When Cu2Ni3La (P6/mmm, no. 191) is calculated with r²SCAN, the ħω_p is 3.73 eV, the square root of the mean-square Fermi velocity is 3.69 ×10⁵ m/s, the interconnect figure of merit ρλ is 14.0 ×10⁻¹⁶ Ω m², the ω_p,min is 3.15 eV, the ħω_p (max) is 4.67 eV and the ρλ product along the best axis is 10.4 ×10⁻¹⁶ Ω m².

When NH2TeF5 (P2_1, no. 4) is calculated with r2SCAN+rVV10, the average atomic basin volume of nitrogen from Bader analysis is 15.8 Å^3, the average atomic basin volume of hydrogen from Bader analysis is 2.9 Å^3, the average atomic basin volume of tellurium from Bader analysis is 8.2 Å^3 and the average atomic basin volume of fluorine from Bader analysis is 15.1 Å^3.

When AlZn2Au8 (C2/m, no. 12) is calculated with r²SCAN, the R(450 nm) is 62 %, the R(550 nm) is 71 %, the R(633 nm) is 75 % and the R(650 nm) is 76 %.

When Fe3GeN (P-4m2, no. 115) is calculated with r²SCAN, the Fe 3d PDOS at E_F (states/eV/Fe atom) is 0.61, the Ge 4s PDOS at E_F (states/eV/Ge atom) is 0.050, the Ge 4p PDOS at E_F (states/eV/Ge atom) is 0.20 and the N 2p PDOS at E_F (states/eV/N atom) is 0.091.